Simulation summary

| Formula | Symmetry | System | Functional | Remark | Result |
|---|---|---|---|---|---|
| beta-silicon carbide | - | point defect Na_{C}, charge state +3, off-center Na, free-carrier scattering neglected | HSE06 (partly with r2SCAN force constants) + T-matrix and Boltzmann transport | the same calculation in r2SCAN missed its lab check on dopants that give free carriers; the defect's scattering is probably a little low; from a small supercell, whose images affect the defect strongly; rough, as an atom is too loosely held to be harmonic | lattice thermal conductivity at 300 K (1e17 defects/cm³) 518 W/(m K); lattice thermal conductivity at 300 K (1e18 defects/cm³) 466 W/(m K); lattice thermal conductivity at 300 K (1e19 defects/cm³) 343 W/(m K); lattice thermal conductivity at 300 K (1e20 defects/cm³) 126 W/(m K) |
| wurtzite aluminum nitride | - | point defect Si_{i}, +2 charge state, excluding phonon scattering by free carriers, isotropic average | HSE06 (partly with r2SCAN force constants) + T-matrix and Boltzmann transport | the same calculation in r2SCAN missed its lab check on dopants that give free carriers; the defect's scattering is probably a little low; rough, as a distortion around the defect is nearly unstable | lattice thermal conductivity at 300 K (1e17 defects/cm³) 338 W/(m K); lattice thermal conductivity at 300 K (1e18 defects/cm³) 322 W/(m K); lattice thermal conductivity at 300 K (1e19 defects/cm³) 255 W/(m K); lattice thermal conductivity at 300 K (1e20 defects/cm³) 113 W/(m K); lattice thermal conductivity at 300 K (1e21 defects/cm³) 29.1 W/(m K) |
| indium gallium zinc oxide (ZnInGaO4) | R3m | vacancy on In's site, ordered host, 1×10²⁰ defects per cm³ in charge state -3, excluding free-carrier scattering | r2SCAN + T-matrix and Boltzmann transport | this method missed its lab check on dopants that give free carriers; the defect's scattering is probably a little low; the real, disordered material conducts heat much less well; a lower structure may have been missed; this charge state may not be the stable one | lattice thermal conductivity at 300 K (perpendicular to c) 17.5 W/(m K); lattice thermal conductivity at 300 K (along c) 14.9 W/(m K) |
| diamond (carbon) | - | point defect In_{C}, -1 charge state, 1 × 10²⁰ defects per cm³, excluding phonon scattering by free carriers | r2SCAN + T-matrix and Boltzmann transport | this method missed its lab check on dopants that give free carriers | lattice thermal conductivity at 300 K (with only the defect's mass change) 530 W/(m K); lattice thermal conductivity at 300 K (with only the defect's force-constant change) 838 W/(m K) |
| zincblende gallium arsenide | - | point defect F_{i}, -1 charge state, 1 × 10²⁰ defects per cm³, excluding phonon scattering by free carriers | r2SCAN + T-matrix and Boltzmann transport | this method missed its lab check on dopants that give free carriers; the defect's scattering is probably a little low | lattice thermal conductivity at 300 K (free paths limited by boundaries to 20 nm) 5.57 W/(m K); lattice thermal conductivity at 300 K (free paths limited by boundaries to 100 nm) 10.9 W/(m K); lattice thermal conductivity at 300 K (free paths limited by boundaries to 1000 nm) 17.7 W/(m K) |